With r2SCAN meta-GGA, we obtain for WPt₃ (Pmmn, No. 59) an ε″ (interband, 3 eV) of 29 and an ε″ (interband, 5 eV) of 9.1.